Relaxed structures from a DFT study of Cr on B's site in Al7BN8 (Cm)

They can include metastable forms and reference structures, such as a clean host or a free molecule. Learned potentials proposed many of the starting structures, and made any amorphous part.

A periodic cell (Al42B5CrN48, charge +3), relaxed in r2SCAN with forces of up to 0.15 eV/Å left:
96
Lattice="9.7657 0 0.0055 4.8829 -9.1373 0.0027 -0.0177 0 -10.5579" pbc="T T T"
Al 4.997 -6.076 -10.55
Al 9.887 -9.136 -10.543
N 12.896 -6.097 -10.534
Al 9.88 -3.061 -10.546
N 8.013 -3.041 -10.536
N 3.124 0 -10.528
Al 7.346 -7.612 -9.755
Al 2.464 -1.527 -9.756
Al 12.244 -7.586 -9.679
Al 2.482 -4.618 -9.655
Al 7.364 -4.521 -9.652
Al 7.36 -1.553 -9.682
N 5.486 -7.639 -9.633
N 10.361 -7.584 -9.645
N 10.37 -4.593 -9.626
N 5.487 -4.544 -9.629
N 5.477 -1.551 -9.648
N 10.37 -1.498 -9.63
Al 9.956 -7.583 -7.869
Al 4.868 -7.522 -7.908
Al 4.946 -4.58 -7.866
Al 9.829 -4.556 -7.863
Al 5.072 -1.552 -7.872
Al 9.751 -1.615 -7.905
N 7.94 -7.666 -7.838
N 12.756 -7.495 -7.802
N 3.034 -4.725 -7.801
N 7.918 -4.415 -7.798
N 7.872 -1.644 -7.805
N 3.059 -1.473 -7.84
N 5.537 -6.102 -6.994
N 10.586 -6.068 -6.996
B 12.215 -6.085 -6.978
Al 2.477 -3.155 -6.952
N 5.702 -3.066 -7
B 7.332 -3.054 -6.981
N 10.42 -3.035 -6.99
N 0.775 -0.001 -7.018
Cr 2.528 0 -7.011
N 5.494 0.001 -6.988
Al 7.366 -0.001 -6.979
Al 7.359 -5.983 -6.949
N 12.743 -6.096 -5.401
N 7.859 -3.044 -5.404
Al 4.871 -6.089 -5.269
N 8.017 -6.093 -5.253
N 3.135 -3.045 -5.255
Al 9.753 -3.049 -5.265
N 3.004 -0.002 -5.317
N 7.984 -0.001 -5.251
Al 9.897 -6.077 -5.24
Al 5.015 -3.059 -5.243
Al 0.059 -0.001 -5.163
Al 4.985 0 -5.225
N 5.503 -7.593 -4.354
Al 2.495 -4.552 -4.352
N 5.499 -4.604 -4.357
N 10.382 -4.533 -4.354
N 10.375 -7.624 -4.343
Al 12.258 -7.631 -4.344
Al 7.362 -7.498 -4.271
Al 7.378 -4.586 -4.349
Al 2.478 -1.641 -4.274
N 5.493 -1.513 -4.345
Al 7.375 -1.508 -4.346
N 10.385 -1.544 -4.35
Al 4.948 -7.622 -2.556
Al 9.852 -7.597 -2.554
Al 4.96 -4.558 -2.576
Al 9.842 -4.579 -2.573
Al 4.968 -1.539 -2.557
Al 9.832 -1.516 -2.553
N 12.805 -7.743 -2.518
N 7.934 -7.484 -2.489
N 7.925 -4.699 -2.52
N 3.043 -4.441 -2.523
N 3.049 -1.657 -2.492
N 7.924 -1.398 -2.52
N 10.594 -9.136 -1.734
N 5.717 -6.09 -1.738
B 7.341 -6.067 -1.716
N 10.437 -6.083 -1.711
Al 12.273 -6.089 -1.702
B 2.458 -3.073 -1.719
N 5.553 -3.052 -1.713
Al 7.389 -3.05 -1.703
N 10.6 -3.046 -1.734
N 0.666 0 -1.713
Al 2.504 -0.001 -1.708
B 7.338 -0.002 -1.727
N 7.872 -6.067 -0.129
N 2.989 -3.073 -0.131
N 7.864 -0.001 -0.125
Al 9.772 -6.075 -0.007
Al 4.888 -3.062 -0.009
Al 9.755 0 -0.004

A periodic cell (Al42B5CrN48, charge +1, atomic moments summing to 1.8 μB), relaxed in r2SCAN:
96
Lattice="9.7657 0 0.0055 4.8829 -9.1373 0.0027 -0.0177 0 -10.5579" pbc="T T T"
Al 4.997 -6.083 -10.54
N 12.893 -6.093 -10.535
Al 9.88 -3.056 -10.538
N 8.01 -3.045 -10.537
N 3.118 0 -10.526
Al 5.001 0 -10.542
Al 7.355 -7.604 -9.718
N 10.382 -7.587 -9.659
Al 12.255 -7.586 -9.666
N 5.499 -1.551 -9.662
Al 7.371 -1.552 -9.669
Al 2.472 -1.535 -9.72
N 5.482 -7.636 -9.635
Al 2.482 -4.615 -9.647
N 10.368 -4.595 -9.626
N 5.485 -4.543 -9.629
Al 7.364 -4.522 -9.644
N 10.364 -1.503 -9.633
Al 4.893 -7.572 -7.876
N 7.988 -7.551 -7.904
Al 9.91 -7.576 -7.882
Al 4.945 -4.587 -7.857
Al 9.828 -4.551 -7.854
N 3.103 -1.586 -7.908
Al 5.026 -1.561 -7.885
Al 9.776 -1.567 -7.874
N 12.756 -7.492 -7.801
N 3.033 -4.736 -7.8
N 7.916 -4.402 -7.796
N 7.871 -1.644 -7.803
N 5.534 -6.099 -6.993
N 10.589 -6.071 -6.996
B 12.212 -6.09 -6.99
Al 7.367 -6.006 -6.972
Al 2.484 -3.13 -6.976
N 5.706 -3.068 -7
B 7.329 -3.046 -6.992
N 10.417 -3.039 -6.991
N 0.678 -0.002 -7.013
Cr 2.572 0.001 -7.016
N 5.468 0 -6.991
Al 7.351 0.001 -6.976
N 12.747 -6.094 -5.397
N 7.863 -3.042 -5.4
Al 4.875 -6.093 -5.272
N 8.006 -6.093 -5.252
N 3.123 -3.044 -5.255
Al 9.758 -3.045 -5.27
Al 9.888 -6.085 -5.245
Al 5.005 -3.053 -5.248
Al 0.071 -0.001 -5.215
N 3.03 0 -5.19
Al 4.939 0 -5.214
N 7.97 0 -5.244
N 5.498 -4.599 -4.359
Al 7.378 -4.589 -4.359
Al 2.495 -4.547 -4.363
N 10.38 -4.539 -4.356
N 5.487 -7.592 -4.347
N 10.388 -7.619 -4.338
Al 12.262 -7.632 -4.346
Al 7.361 -7.534 -4.288
Al 2.478 -1.603 -4.292
N 5.505 -1.52 -4.342
Al 7.378 -1.505 -4.348
N 10.37 -1.547 -4.345
Al 4.954 -7.624 -2.562
Al 9.849 -7.595 -2.561
Al 4.961 -4.56 -2.58
Al 9.844 -4.578 -2.578
Al 4.965 -1.543 -2.565
Al 9.837 -1.514 -2.56
N 12.809 -7.742 -2.51
N 7.931 -7.47 -2.483
N 7.927 -4.69 -2.524
N 3.044 -4.447 -2.528
N 3.047 -1.668 -2.486
N 7.926 -1.395 -2.512
N 5.712 -6.088 -1.733
B 7.345 -6.072 -1.714
N 10.435 -6.083 -1.71
Al 12.272 -6.09 -1.701
B 2.462 -3.066 -1.717
N 5.552 -3.055 -1.713
N 10.595 -3.05 -1.731
Al 7.389 -3.048 -1.703
N 0.671 -0.001 -1.714
Al 2.509 0 -1.704
N 5.709 -0.001 -1.738
B 7.342 0 -1.721
N 7.871 -6.06 -0.138
N 2.988 -3.078 -0.141
N 7.875 0 -0.127
Al 9.771 -6.082 -0.002
Al 4.888 -3.057 -0.005
Al 0.003 -0.001 -0.003

A periodic cell (Al42B5CrN48, charge -1, atomic moments summing to 3.3 μB), relaxed in r2SCAN with forces of up to 0.11 eV/Å left:
96
Lattice="9.7657 0 0.0055 4.8829 -9.1373 0.0027 -0.0177 0 -10.5579" pbc="T T T"
Al 0.001 0 -10.553
Al 5.001 -6.08 -10.538
N 12.897 -6.09 -10.533
Al 9.883 -3.057 -10.535
N 8.013 -3.048 -10.535
N 3.12 -0.001 -10.527
Al 5.002 0 -10.539
Al 7.369 -7.588 -9.692
N 10.409 -7.59 -9.676
Al 12.266 -7.589 -9.662
Al 2.486 -1.552 -9.695
N 5.525 -1.547 -9.679
Al 7.381 -1.549 -9.665
N 5.478 -7.628 -9.637
Al 2.483 -4.612 -9.636
N 10.363 -4.6 -9.621
N 5.48 -4.537 -9.625
Al 7.365 -4.527 -9.633
N 10.361 -1.509 -9.634
N 8.045 -7.348 -8.011
N 3.161 -1.79 -8.014
Al 4.891 -7.594 -7.859
Al 9.873 -7.548 -7.902
Al 4.99 -1.589 -7.905
Al 9.774 -1.543 -7.855
N 12.738 -7.497 -7.802
N 3.023 -4.776 -7.788
Al 4.932 -4.583 -7.848
Al 9.815 -4.554 -7.845
N 7.906 -4.364 -7.785
N 7.854 -1.643 -7.805
Cr 2.601 -0.002 -7.059
N 5.531 -6.092 -6.994
N 10.6 -6.07 -6.995
B 12.213 -6.095 -7.002
Al 7.377 -6.006 -6.991
Al 2.493 -3.133 -6.994
N 5.716 -3.066 -6.998
B 7.329 -3.045 -7.005
N 10.413 -3.045 -6.991
N 0.56 0.001 -7.022
N 5.415 0 -6.994
Al 7.331 -0.002 -6.971
N 12.757 -6.099 -5.386
N 7.874 -3.039 -5.389
Al 4.882 -6.097 -5.275
Al 9.887 -6.091 -5.253
N 3.124 -3.05 -5.252
Al 5.004 -3.046 -5.255
Al 9.764 -3.039 -5.272
N 8.006 -6.087 -5.248
Al 0.08 0.001 -5.246
Al 4.9 0.001 -5.182
N 7.957 0 -5.233
N 3.076 0 -4.984
Al 2.497 -4.551 -4.371
N 5.5 -4.596 -4.359
Al 7.38 -4.587 -4.368
N 10.382 -4.541 -4.356
N 5.48 -7.588 -4.34
Al 7.373 -7.559 -4.29
N 10.407 -7.606 -4.331
Al 12.268 -7.632 -4.344
Al 2.489 -1.578 -4.293
N 5.524 -1.53 -4.334
Al 7.385 -1.506 -4.347
N 10.363 -1.547 -4.339
Al 4.957 -7.622 -2.564
Al 9.837 -7.588 -2.567
Al 4.957 -4.563 -2.584
Al 9.839 -4.573 -2.581
Al 4.954 -1.548 -2.569
Al 9.841 -1.515 -2.562
N 12.809 -7.746 -2.501
N 7.921 -7.442 -2.464
N 7.926 -4.673 -2.535
N 3.044 -4.467 -2.538
N 3.037 -1.698 -2.468
N 7.928 -1.394 -2.503
N 10.586 -9.136 -1.74
N 5.705 -6.082 -1.735
B 7.355 -6.077 -1.708
N 10.434 -6.078 -1.711
Al 12.272 -6.092 -1.697
B 2.472 -3.063 -1.711
N 5.55 -3.058 -1.713
N 10.587 -3.053 -1.731
Al 7.389 -3.047 -1.699
N 0.674 0.001 -1.715
Al 2.515 -0.001 -1.706
B 7.347 -0.001 -1.718
N 7.863 -6.048 -0.163
N 2.98 -3.092 -0.166
N 7.891 -0.001 -0.13
Al 9.763 -6.09 0.002
Al 4.879 -3.048 -0.001

A periodic cell (Al42B5CrN48, charge -3, atomic moments summing to 3.3 μB), relaxed in r2SCAN with forces of up to 0.28 eV/Å left:
96
Lattice="9.7657 0 0.0055 4.8829 -9.1373 0.0027 -0.0177 0 -10.5579" pbc="T T T"
N 7.976 -9.128 -10.503
N 7.986 -3.058 -10.522
Al 9.857 -3.04 -10.535
Al 4.974 -0.015 -10.538
Al 7.359 -7.574 -9.688
N 10.395 -7.597 -9.696
Al 12.258 -7.593 -9.732
Al 2.477 -4.611 -9.705
N 5.501 -1.556 -9.661
Al 2.471 -1.533 -9.652
N 5.472 -7.62 -9.636
N 10.353 -4.591 -9.644
N 5.477 -4.547 -9.624
Al 7.359 -4.542 -9.628
Al 7.36 -1.565 -9.636
N 10.345 -1.5 -9.62
N 8.028 -7.349 -8.005
N 3.145 -1.768 -7.964
Al 4.872 -7.582 -7.86
Al 9.864 -7.547 -7.92
N 12.727 -7.513 -7.881
N 3.012 -4.757 -7.871
Al 9.808 -4.553 -7.863
Al 4.975 -1.584 -7.884
Al 4.918 -4.592 -7.848
N 7.897 -4.366 -7.78
N 7.844 -1.645 -7.78
Al 9.762 -1.542 -7.845
B 12.21 -6.091 -7.079
N 5.421 -9.131 -7.017
Cr 7.464 -9.118 -7.029
N 10.302 -9.126 -6.992
Al 12.219 -9.107 -6.957
N 5.515 -6.091 -6.97
N 10.572 -6.065 -7.042
Al 7.362 -6.008 -6.972
Al 2.495 -3.16 -6.979
N 5.707 -3.067 -6.993
B 7.328 -3.04 -6.988
N 10.41 -3.049 -6.995
N 12.718 -6.103 -5.609
N 7.884 -3.033 -5.388
Al 9.918 -6.09 -5.262
Al 9.783 -3.052 -5.262
Al 4.946 -9.134 -5.235
Al 9.806 -9.125 -5.169
N 12.828 -9.094 -5.207
Al 4.812 -6.101 -5.215
N 8.022 -6.091 -5.244
N 3.118 -3.098 -5.227
Al 4.995 -3.054 -5.244
N 3.094 -0.015 -4.981
N 5.508 -7.614 -4.355
N 5.523 -4.581 -4.368
Al 7.389 -4.59 -4.356
N 10.404 -4.548 -4.357
Al 7.385 -7.569 -4.28
N 10.428 -7.6 -4.333
Al 12.333 -7.492 -4.265
Al 2.565 -4.69 -4.287
Al 2.493 -1.6 -4.279
N 5.52 -1.532 -4.331
Al 7.384 -1.487 -4.337
N 10.361 -1.547 -4.337
Al 4.851 -7.553 -2.601
Al 9.875 -7.602 -2.565
Al 4.852 -4.636 -2.615
Al 9.878 -4.563 -2.579
Al 4.928 -1.574 -2.562
Al 9.816 -1.49 -2.556
N 7.946 -7.438 -2.457
N 7.95 -4.69 -2.527
N 3.019 -1.622 -2.45
N 7.911 -1.47 -2.497
N 12.743 -7.962 -2.403
N 2.974 -4.239 -2.429
Al 12.354 -6.091 -1.905
N 5.528 -9.093 -1.723
Al 7.372 -9.097 -1.697
N 5.745 -6.085 -1.72
B 7.369 -6.076 -1.71
N 10.47 -6.079 -1.731
N 5.522 -3.103 -1.723
Al 7.364 -3.094 -1.7
B 2.461 -2.988 -1.682
N 10.548 -3.005 -1.712
N 5.666 -0.051 -1.723
B 7.33 -0.081 -1.692
N 7.885 -6.048 -0.155
N 12.907 -6.091 -0.062
N 2.968 -3.036 -0.121
N 7.877 -0.055 -0.091
Al 4.885 -9.13 0.001
Al 5.006 -6.082 -0.001
Al 9.787 -6.089 -0.032
Al 4.865 -3.056 -0.006

A periodic cell (Al42B5CrN48, charge -2, atomic moments summing to 3.8 μB), relaxed in r2SCAN with forces of up to 0.16 eV/Å left:
96
Lattice="9.7657 0 0.0055 4.8829 -9.1373 0.0027 -0.0177 0 -10.5579" pbc="T T T"
Al 5 -6.075 -10.538
Al 9.738 -6.101 -10.547
N 12.895 -6.08 -10.533
N 8.012 -3.058 -10.536
Al 9.883 -3.062 -10.534
Al 4.855 -3.037 -10.549
Al 0.007 0 -10.547
N 3.126 0 -10.545
Al 5.004 0.001 -10.542
Al 7.37 -7.608 -9.669
N 10.419 -7.597 -9.68
Al 12.267 -7.583 -9.661
Al 7.383 -1.556 -9.664
Al 2.488 -1.531 -9.672
N 5.535 -1.539 -9.684
N 5.474 -7.62 -9.643
Al 2.482 -4.6 -9.629
N 10.361 -4.605 -9.622
N 5.478 -4.533 -9.625
Al 7.365 -4.538 -9.627
N 10.358 -1.516 -9.639
N 8.093 -7.31 -8.035
N 3.211 -1.829 -8.038
Al 4.879 -7.581 -7.863
Al 9.888 -7.579 -7.887
Al 5.006 -1.559 -7.89
Al 9.761 -1.556 -7.859
N 12.736 -7.461 -7.812
N 3.019 -4.769 -7.784
Al 4.927 -4.568 -7.845
Al 9.81 -4.569 -7.842
N 7.902 -4.37 -7.781
N 7.852 -1.677 -7.816
Cr 2.482 -0.003 -7.068
N 5.234 -9.136 -7.019
N 5.531 -6.083 -6.997
N 10.605 -6.071 -6.992
B 12.211 -6.097 -7.019
Al 7.381 -6.028 -6.994
Al 2.498 -3.111 -6.997
N 5.722 -3.066 -6.995
N 10.414 -3.054 -6.994
B 7.327 -3.043 -7.021
N 5.529 0 -6.993
Al 7.422 -0.001 -6.966
N 12.764 -6.099 -5.377
N 7.88 -3.039 -5.381
Al 4.886 -6.101 -5.277
Al 9.889 -6.091 -5.256
Al 5.007 -3.046 -5.258
Al 9.768 -3.036 -5.275
N 8.01 -6.08 -5.247
N 3.128 -3.058 -5.249
Al 0.06 0 -5.238
Al 4.912 0 -5.22
N 7.947 0 -5.191
N 3.11 -0.001 -4.958
Al 2.5 -4.554 -4.372
N 5.502 -4.597 -4.358
Al 7.382 -4.584 -4.369
N 10.385 -4.54 -4.356
N 5.483 -7.589 -4.337
Al 7.378 -7.568 -4.309
N 10.407 -7.601 -4.331
Al 12.261 -7.628 -4.337
Al 2.495 -1.57 -4.312
N 5.524 -1.535 -4.334
Al 7.378 -1.51 -4.34
N 10.367 -1.547 -4.335
Al 4.958 -7.62 -2.563
Al 9.83 -7.591 -2.575
Al 4.956 -4.561 -2.585
Al 9.838 -4.576 -2.582
Al 4.947 -1.546 -2.577
Al 9.843 -1.517 -2.561
N 12.81 -7.742 -2.492
N 7.914 -7.434 -2.469
N 7.925 -4.672 -2.534
N 3.044 -4.467 -2.537
N 3.031 -1.705 -2.473
N 7.93 -1.398 -2.494
N 10.586 -9.136 -1.745
N 5.701 -6.079 -1.735
B 7.355 -6.081 -1.704
N 10.428 -6.08 -1.708
Al 12.268 -6.09 -1.694
B 2.473 -3.059 -1.707
N 5.545 -3.056 -1.71
N 10.584 -3.057 -1.731
Al 7.384 -3.049 -1.697
N 0.674 0.001 -1.715
Al 2.516 -0.001 -1.718
B 7.35 -0.002 -1.711
N 7.857 -6.057 -0.164
N 2.974 -3.082 -0.167
N 7.897 -0.001 -0.129

A periodic cell (Al42B5CrN48, atomic moments summing to 2.6 μB), relaxed in r2SCAN with forces of up to 0.10 eV/Å left:
96
Lattice="9.7657 0 0.0055 4.8829 -9.1373 0.0027 -0.0177 0 -10.5579" pbc="T T T"
Al -0.006 0 -10.555
Al 5 -6.085 -10.538
N 12.896 -6.096 -10.536
Al 9.88 -3.057 -10.539
N 8.012 -3.047 -10.537
N 3.117 -0.002 -10.516
Al 5.001 0.001 -10.539
Al 7.365 -7.594 -9.69
N 10.39 -7.587 -9.662
Al 12.257 -7.589 -9.662
Al 2.477 -1.561 -9.719
N 5.513 -1.55 -9.674
Al 7.377 -1.55 -9.667
N 5.482 -7.633 -9.63
Al 2.483 -4.618 -9.646
N 10.366 -4.596 -9.624
N 5.481 -4.541 -9.628
Al 7.363 -4.522 -9.637
N 10.362 -1.509 -9.635
N 3.127 -1.719 -7.985
Al 4.896 -7.593 -7.859
Al 9.88 -7.562 -7.887
N 8.004 -7.466 -7.928
Al 4.938 -4.591 -7.853
Al 4.999 -1.588 -7.904
Al 9.779 -1.552 -7.862
N 12.746 -7.503 -7.8
N 3.027 -4.767 -7.798
Al 9.82 -4.553 -7.849
N 7.909 -4.387 -7.791
N 7.864 -1.645 -7.805
N 5.531 -6.099 -6.991
N 10.593 -6.073 -6.997
B 12.212 -6.096 -6.997
Al 7.372 -6.011 -6.978
Al 2.488 -3.145 -6.998
N 5.711 -3.069 -7.002
B 7.33 -3.047 -7
N 10.414 -3.045 -6.991
N 0.633 -0.005 -7.017
Cr 2.625 -0.031 -7.027
N 5.427 -0.008 -6.993
Al 7.334 -0.006 -6.974
N 12.75 -6.093 -5.393
N 7.868 -3.037 -5.394
Al 4.877 -6.092 -5.273
N 3.123 -3.037 -5.261
Al 5.006 -3.045 -5.254
Al 9.762 -3.038 -5.271
Al 4.961 -9.132 -5.235
Al 9.8 -9.128 -5.19
N 12.847 -9.134 -5.239
N 8.007 -6.083 -5.245
Al 9.887 -6.084 -5.248
N 7.931 -9.11 -5.093
N 5.497 -4.593 -4.359
Al 7.378 -4.583 -4.362
Al 2.496 -4.542 -4.372
N 10.382 -4.536 -4.357
N 5.483 -7.585 -4.342
N 10.4 -7.607 -4.332
Al 12.267 -7.629 -4.346
Al 7.367 -7.539 -4.284
Al 2.487 -1.575 -4.296
N 5.512 -1.517 -4.338
Al 7.382 -1.501 -4.349
N 10.37 -1.54 -4.344
Al 4.954 -7.622 -2.562
Al 9.843 -7.588 -2.562
Al 4.959 -4.561 -2.582
Al 9.84 -4.573 -2.581
Al 4.96 -1.542 -2.566
Al 9.839 -1.511 -2.564
N 12.808 -7.742 -2.506
N 7.926 -7.454 -2.467
N 7.926 -4.682 -2.526
N 3.044 -4.455 -2.538
N 3.043 -1.673 -2.482
N 7.927 -1.394 -2.509
N 5.555 -9.135 -1.71
Al 7.394 -9.133 -1.695
N 10.588 -9.134 -1.736
B 12.228 -9.136 -1.715
N 5.71 -6.084 -1.732
B 7.351 -6.074 -1.705
N 10.435 -6.076 -1.711
Al 12.273 -6.089 -1.701
B 2.467 -3.068 -1.719
N 5.552 -3.055 -1.716
Al 7.389 -3.046 -1.701
N 10.591 -3.049 -1.734
N 2.985 -3.091 -0.166
N 7.869 -6.056 -0.139
N 7.883 0 -0.127
Al 9.77 -6.084 -0.001
Al 4.885 -3.054 -0.007

A periodic cell (Al42B5CrN48, charge +2, atomic moments summing to 0.9 μB), relaxed in r2SCAN with forces of up to 0.18 eV/Å left:
96
Lattice="9.7657 0 0.0055 4.8829 -9.1373 0.0027 -0.0177 0 -10.5579" pbc="T T T"
Al 4.994 -6.083 -10.545
N 12.891 -6.096 -10.538
Al 9.877 -3.057 -10.543
N 8.008 -3.044 -10.539
N 3.117 -0.001 -10.529
Al 4.999 -0.001 -10.544
Al 7.345 -7.61 -9.736
N 10.369 -7.587 -9.652
Al 12.248 -7.587 -9.673
Al 2.481 -4.618 -9.653
N 5.487 -1.552 -9.656
Al 7.365 -1.553 -9.675
Al 2.461 -1.53 -9.737
N 5.478 -7.641 -9.634
N 10.368 -4.593 -9.629
N 5.485 -4.546 -9.632
Al 7.363 -4.522 -9.65
N 10.361 -1.5 -9.632
N 7.971 -7.62 -7.884
Al 9.93 -7.58 -7.873
Al 4.884 -7.549 -7.888
Al 4.949 -4.586 -7.864
Al 9.831 -4.554 -7.861
Al 5.046 -1.558 -7.878
Al 9.767 -1.591 -7.886
N 3.089 -1.523 -7.888
N 12.755 -7.495 -7.802
N 3.037 -4.731 -7.803
N 7.92 -4.41 -7.8
N 7.871 -1.644 -7.804
N 5.54 -6.101 -6.995
N 10.588 -6.07 -6.995
B 12.214 -6.086 -6.985
Al 7.367 -5.999 -6.966
Al 2.485 -3.14 -6.971
N 5.705 -3.07 -6.999
B 7.33 -3.05 -6.987
N 10.423 -3.04 -6.993
N 0.727 -0.003 -7.017
Cr 2.548 -0.002 -7.003
N 5.479 -0.001 -6.988
Al 7.354 -0.001 -6.979
N 12.745 -6.096 -5.401
N 7.861 -3.043 -5.403
Al 4.875 -6.091 -5.274
N 8.012 -6.093 -5.257
N 3.129 -3.047 -5.261
Al 9.757 -3.048 -5.272
N 7.974 -0.001 -5.25
Al 9.892 -6.079 -5.243
Al 5.008 -3.06 -5.247
Al 0.062 -0.001 -5.193
N 2.993 -0.003 -5.247
Al 4.956 -0.001 -5.223
N 5.495 -7.594 -4.354
N 5.498 -4.603 -4.358
Al 7.377 -4.589 -4.357
Al 2.495 -4.55 -4.361
N 10.381 -4.536 -4.355
N 10.377 -1.546 -4.351
N 10.374 -7.623 -4.343
Al 12.255 -7.632 -4.347
Al 7.361 -7.513 -4.281
Al 2.477 -1.629 -4.283
N 5.492 -1.517 -4.346
Al 7.373 -1.507 -4.349
Al 4.951 -7.624 -2.562
Al 9.848 -7.596 -2.557
Al 4.96 -4.559 -2.578
Al 9.843 -4.58 -2.576
Al 4.966 -1.543 -2.561
Al 9.834 -1.515 -2.559
N 12.806 -7.742 -2.518
N 7.931 -7.479 -2.488
N 7.926 -4.696 -2.524
N 3.042 -4.442 -2.527
N 3.048 -1.662 -2.491
N 7.923 -1.396 -2.52
N 5.712 -6.091 -1.737
B 7.34 -6.069 -1.717
N 10.435 -6.085 -1.711
Al 12.271 -6.089 -1.704
B 2.458 -3.07 -1.72
N 5.552 -3.054 -1.714
Al 7.388 -3.05 -1.705
N 10.595 -3.049 -1.734
N 0.667 -0.001 -1.716
Al 2.504 -0.002 -1.707
N 5.708 -0.001 -1.739
B 7.337 -0.001 -1.726
N 7.869 -6.064 -0.136
N 2.986 -3.076 -0.138
N 7.865 -0.001 -0.129
Al 9.769 -6.079 -0.004
Al 4.886 -3.06 -0.007
Al 9.758 -0.001 -0.004
